When a surface O atom (bonded to 3 Hf, and to Ta of the adsorbate; 1.2 Å below the adsorbate-free surface's top heavy atom) beside intact adsorbed TaF5 on hydroxylated m-HfO₂(-111) with terminal and bridging OH coverages of 2.3 and 2.3 nm⁻² (at a coverage of 0.76/nm²) is calculated with HSE06 ΔSCF on r2SCAN+rVV10 geometries (remark: its lab check passed, but had no case like this; partly dissociated, with a bond stretched by over 18%; a bond of the surface opens), the O 1s BE (vs. E_vac of the adsorbate-free surface, one-point calibration to experiment) is 535.97 eV and the O 1s CLS relative to the substrate component is 0.77 eV.